{"compound": "A15 Zr₃Au", "system": "nickel substitutional on gold (Ni_{Au}), sublattice concentration 1/8", "method": "PET-OMat-S (machine-learned potential)", "ΔE_sub [eV]": 1.2}
{"compound": "AlInN₂", "space_group": "#8", "system": "arsenic substitutional on nitrogen (As_{N}) (site 4 of 4), sublattice concentration 1/16", "method": "PBE", "ΔE_sub [eV]": 2.6}
{"compound": "zinc-blende SiGe", "system": "antimony substitutional on germanium (Sb_{Ge}), sublattice concentration 1/16", "method": "TPSS", "remark": "doubtful: it includes the strain energy of another functional's geometry", "ΔE_sub [eV]": 1.1}
{"compound": "Ca2SrMgSi2", "space_group": "P21/c", "system": "Ti substituting for Ca (8-fold site), 1 in 8", "method": "r2SCAN+rVV10", "remark": "doubtful: it includes the strain energy of another functional's geometry", "ΔE_sub [eV]": 1.6}
{"compound": "Ga₃AlAsP₂Sb", "space_group": "#39", "system": "beryllium substitutional on aluminum (Be_{Al}), sublattice concentration 1/4", "method": "LDA", "remark": "doubtful: it includes the strain energy of another functional's geometry", "ΔE_sub [eV]": 0.8}
{"compound": "GaAlN₂", "space_group": "#26", "system": "boron substitutional on gallium (B_{Ga}), sublattice concentration 1/8", "method": "RPBE", "remark": "doubtful: it includes the strain energy of another functional's geometry", "ΔE_sub [eV]": 0.2}
{"compound": "FePtNi₆", "space_group": "#225", "system": "cobalt substitutional on iron (Co_{Fe}), sublattice concentration 1/4", "method": "AM05", "remark": "doubtful: it includes the strain energy of another functional's geometry", "ΔE_sub [eV]": 0.4}
{"compound": "GaAlAs2", "space_group": "P1", "system": "Sn substituting for Ga (site 1 of 3), 1 in 6", "method": "PET-OMat-S (machine-learned potential)", "ΔE_sub [eV]": 1.0}
{"compound": "CsTlClBr", "space_group": "#99", "system": "lead substitutional on thallium (Pb_{Tl}), sublattice concentration 1/8", "method": "LDA", "remark": "doubtful", "ΔE_sub [eV]": 1.4}
{"compound": "MgTe (magnesium telluride)", "space_group": "#36", "system": "bismuth substitutional on tellurium (Bi_{Te}), 1-in-16 doping, with +1.5% equibiaxial strain parallel to (101̄0)", "method": "MS2", "remark": "doubtful: it includes the strain energy of another functional's geometry", "ΔE_sub [eV]": 2.9}
{"compound": "TiRuTe", "space_group": "#216", "system": "selenium substitutional on tellurium (Se_{Te}), sublattice concentration 1/8", "method": "PET-OMat-S (machine-learned potential)", "ΔE_sub [eV]": 0.2}
{"compound": "WGe2", "space_group": "I4/mmm", "system": "Al substituting for Ge, 1 in 18", "method": "PBEsol", "ΔE_sub [eV]": -0.5}
{"compound": "Sc₃In₂N₅", "space_group": "#12", "system": "carbon substitutional on nitrogen (C_{N}) (site 1 of 3), sublattice concentration 1/15", "method": "r2SCAN", "ΔE_sub [eV]": 4.0}
{"compound": "In₂YAlN₄", "space_group": "#6", "system": "lead substitutional on yttrium (Pb_{Y}), sublattice concentration 1/4", "method": "r2SCAN", "remark": "doubtful: it includes the strain energy of another functional's geometry", "ΔE_sub [eV]": 5.3}
{"compound": "Nb₂WCN₂", "space_group": "#156", "system": "selenium substitutional on carbon (Se_{C}), sublattice concentration 1/4", "method": "PBEsol", "remark": "doubtful: it includes the strain energy of another functional's geometry", "ΔE_sub [eV]": 3.3}
{"compound": "Ta2NbWAl12", "space_group": "Pmmm", "system": "Ge substituting for Al (site 1 of 6), 1 in 24", "method": "SevenNet-0 (machine-learned potential)", "ΔE_sub [eV]": 0.4}